DFT results

RPBE-D3//r²SCAN+rVV10 predicts that SiH3(NiPr2) on Si(100)-(2×1) with each dimer atom capped by a single F (coverage 0.85 per nm², intact) (remark: not checked against measurements; at best metastable, as a reacted form is lower in r2SCAN+rVV10) has a binding energy to the surface (negative if bound) of -0.44 eV.

r2SCAN predicts that aluminum in place of ruthenium at an asymmetric 52.2° Σ75 (3 -4 0)/(2 -11 10) grain boundary in RuAl with the CsCl structure (lowest arrangement found, 5.99 antisite atoms per nm²) (remark: not checked against measurements; a lower structure may exist; may depend on the cell's size) has an average segregation energy per antisite atom relative to a substitutional site in bulk RuAl (negative if bound) of -0.66 eV.

B2GP-PLYP-D3(BJ)//ωB97X-D3(BJ) predicts that the gas-phase dissociation SiH2(NHMe2) → SiH(NHMe2) + H (remark: not checked against measurements) has a bond strength (BDE, 0 K) of 3.25 eV.

PBEsol predicts that a 5-atom W cluster on bare θ-TaN(0001), ending in Ta (lowest heaped or upright form) has a minimum W-W interatomic distance in the cluster of 2.39 Å, a minimum distance to surface Ta atoms of 2.55 Å, a total Bader charge of the cluster of -1.13 e, a Hirshfeld net spin population N↑ − N↓ of the cluster of 0.0 μ_B and an E_adh (vs. isolated cluster at its as-adsorbed geometry, positive if bound) of 17.81 eV.

rev-vdW-DF2//r²SCAN+rVV10 gives the vacancy left by removing a top Pd atom (originally bonded to 4 Cl) and 2 Cl on alpha-PdCl2(110) (1.55 nm² cell) (remark: not checked against measurements) a change in energy once the other metal atoms can change sites of -1.23 eV.

ωB97M(2)//PBE0-D3(BJ) predicts that gaseous FeI (remark: a ground state's spin is unsure) has an energy of the sextet relative to the quartet of 9.7 kJ/mol.

r²SCAN + spin-orbit coupling predicts that the titanium palladium silicide TiPdSi [Pnma] (r2SCAN structure, axes b < a < c) has an a-axis ρ₀λ figure of merit in the constant-mean-free-path approximation of 125 ×10⁻¹⁶ Ω m², a ρλ along the b axis at constant λ of 90.8 ×10⁻¹⁶ Ω m², a ρλ along the c axis at constant λ of 115 ×10⁻¹⁶ Ω m² and a product of bulk resistivity and electron mean free path ρ_0λ (constant λ, conductivity averaged over directions) of 108 ×10⁻¹⁶ Ω m².

rev-vdW-DF2 predicts that a stack of two oppositely oriented SnSe2 monolayers halfway between the AbC AcB and AbC BaC arrangements (sites lettered from the bottom, anions in capitals, doped by two symmetric gates, carriers at 300 K, atoms held fixed) (remark: not checked against measurements) has an electronic free energy relative to AbC AcB stacking with 3×10¹³ holes per cm² of 26.18 meV per unit cell, an electronic free energy relative to AbC AcB stacking with 1×10¹³ holes per cm² of 26.05 meV per unit cell, an electronic free energy relative to AbC AcB stacking with 0.3×10¹³ holes per cm² of 25.95 meV per unit cell, an electronic free energy relative to AbC AcB stacking with no carriers of 25.89 meV per unit cell, an electronic free energy relative to AbC AcB stacking with 0.3×10¹³ electrons per cm² of 25.34 meV per unit cell and an electronic free energy relative to AbC AcB stacking with 1×10¹³ electrons per cm² of 24.20 meV per unit cell.

scalar-relativistic CCSD(T) gives a pair of neutral Y and Tc atoms in vacuum (lowest electronic state found, head-on collision, by centre-of-mass energy) (remark: not checked against measurements; less sure, as one determinant describes the pair poorly) a minimum interatomic separation R_min in a collision at 1 eV of 1.749 Å, a minimum interatomic separation R_min in a collision at 3 eV of 1.673 Å and a minimum interatomic separation R_min in a collision at 1000 eV of 0.661 Å.

detailed balance with unit sticking on RPBE//rev-vdW-DF2 gives adsorbed HI on Mo(321) (remark: the same calculation in rev-vdW-DF2 missed its lab check on binding energies) a lg(k_des/s⁻¹) at T = 200 °C of 11.0, a lg(k_des/s⁻¹) at T = 300 °C of 11.7 and a lg(k_des/s⁻¹) at T = 400 °C of 12.1.

r²SCAN+rVV10 predicts that initially bare GaAs(110), after adsorbing 5.9 Cl per nm² (1.35 nm² cell) (remark: a rebuilt layer, which a real surface needn't reach) has a mean Bader charge before modification of surface Ga bonded to 1 Cl of the added atoms of 0.70 e, a mean net atomic charge (Bader) after modification, surface Ga with 1 added Cl neighbors of 0.91 e, a pre-modification average Ga–As back-bond distance (bonds that remain unbroken) at surface Ga sites that bind 1 added Cl of 2.438 Å and a d_bb(Ga–As), mean over intact back bonds, after modification, surface Ga bonded to 1 added Cl of 2.443 Å.

ωB97M-V//ωB97X-D3(BJ) gives the gas-phase dissociative electron attachment e⁻ + AlMe2(NSi2H6) → AlMe(NSi2H6) + CH3⁻ (remark: not checked against measurements) a reaction threshold energy from thermochemistry at 0 K of 3.62 eV.

rev-vdW-DF2 predicts that an adatom of F on free-standing monolayer 2H-MoS2 (remark: not checked against measurements) has a neutral defect formation energy referenced to F2 gas of -0.55 eV.

DD-PBE0 + transition-state theory with r²SCAN prefactors predicts that V_O defect in amorphous In-Ga-Zn oxide, In/Ga/Zn = 1/2/1 (171-atom sample no. 8) (remark: a learned potential made the glass; not checked against measurements; corrected for the glass's own relaxation) has a log10 of the defect diffusivity in cm²/s, charge +2, 100 °C of -19.4, a log10 of the defect diffusivity in cm²/s, charge +2, 200 °C of -15.6, a log10 of the defect diffusivity in cm²/s, charge +2, 300 °C of -13.2 and a log10 of the defect diffusivity in cm²/s, charge +2, 400 °C of -11.5.

LAK on r²SCAN geometries predicts that an O atom (bonded to 2 In and 1 Ga; 3.02 Å from the defect) at an O vacancy holding one H (charge +1; as H on metal; the missing O was bonded to 2 In and 2 Zn; nearest metals Zn at 1.8 Å, In at 2.1 Å, In at 2.5 Å, Zn at 2.6 Å and In at 3.1 Å) in amorphous In-Ga-Zn oxide (In:Ga:Zn = 3:1:2) (remark: such values missed their lab check; a learned potential made the glass) has an electric quadrupole coupling constant C_Q of the O-17 nucleus of 4.23 MHz.

r²SCAN+rVV10 gives wurtzite ZnO with Mg on 50% of the cation sites (stress-free, one quasi-random Zn24Mg24O48 cell) a V per cation of 23.43 Å³, a c/a axial ratio of 1.581 and an average internal cell parameter u, in units of c of 0.3854.